First-principles data

SiO2 on Si(001), Si atom (bonded to 1 O at 1.64 Å and 3 Si at 2.31 to 2.33 Å; 2.2 Å into the Si from the interface) in a stack by PBEsol ΔSCF on HSE06 geometries (remark: atoms' shifts narrowly missed their lab check; one small model of the interface; the frozen core made Si's shifts 12% too large in test molecules) -> Si 2p chemical shift from the average binding energy in the bulk-like region of the elemental Si 0.43 eV, Si 2p binding energy shift without final-state screening, measured from the average line inside the silicon 0.08 eV, total minus initial-state Si 2p core-level shift (both relative to the mean line inside the Si) 0.35 eV
Si, Au–vacancy pair (V_Si–Au_Si), charge -1, atom: Si with 4 Si at 2.34 to 2.36 Å, 3.8 Å from the defect by HSE06 ΔSCF on r2SCAN geometries (remark: such values missed their lab check; one k-point can split like atoms by about 0.3 eV; the frozen core may make Si's shifts 10 to 20% too large) -> ΔEB(Si 2p) relative to the perfect crystal -0.41 eV